DFT results

Mo2 S8 Sn1 V1 [Imm2] by HSE06+D3(BJ) → density of states within about 0.4 eV of the Fermi level 0.135 states/eV per atom, spin polarisation near the Fermi level 37.66 %, largest spin moment on one atom 1.275 μB
Hf2WCr3 [R-3m], Zr substituting for Hf, 12.5% Zr by DFT (PBEsol) → density of states within about 0.4 eV of the Fermi level 0.685 states/eV per atom
4Hc-tantalum(IV) selenide by BEEF-vdW → density of states within about 0.4 eV of the Fermi level 0.670 states/eV per atom
Mg4 Sr3 Y1 [P4/mmm] by HSE06 hybrid DFT → density of states within about 0.4 eV of the Fermi level 0.696 states/eV per atom